Simulation summary

Task: estimate the r²SCAN+rVV10 result for Na$_2$Sr$_3$O$_4$ (space group R$\bar{3}$m, #166).
Answer: heat of formation -2.48 eV per atom